| compound | space group | case | measured | functional | result |
|---|---|---|---|---|---|
| CuInO2 | P3m1 | +2% uniaxial strain along [0001] | - | PBE+D3(BJ) | computed band gap 0.00 eV |
| Ba₄HfSnTi₂O₁₂ | Amm2, #38 | - | - | MACE-MPA-0 (machine-learned potential) | volume 14.1 Å³ per atom |
| Fe | I4/mmm, #139 | +4.5% shear strain between [100] and [001] | Fe (bct, I4/mmm): saturation moment per atom 2.2 μB (40 K, 0.8 nm film on MgO(001), Au capped, polarised neutron reflection) | DFT (PBE) | net moment 0.00 μB per atom |
| perovskite CsCaF₃ | - | +1% biaxial strain in the (001) plane | - | HSE06@PBE | computed smallest direct gap 8.944 eV |
| CuPt-ordered InGaP2 | R3m | - | - | WC | volume 22.9 Å³ per atom |
| RuIrGeSi | Pmn2₁, #31 | - | - | DFT (PBEsol) | density 11.64 g/cm³; mean distance to the nearest neighbour 2.452 Å; lattice constant a 3.002 Å; lattice constant b 5.809 Å; lattice constant c 6.444 Å; mean distance from the Ir site to its 12 nearest neighbours 2.741 Å |
| Ag5CuSn2 | Pmm2 | -1.5% uniaxial strain along [100] | - | DFT (PBE) | density of states within about 0.2 eV of the Fermi level 0.275 states/eV per atom |
| HfTiGe₂Si₂ | C2, #5 | -0.8% uniaxial strain along [001] | - | r2SCAN meta-GGA | longest distance from Ti to its first shell of neighbours 3.343 Å; mean transverse strain 0.161 % |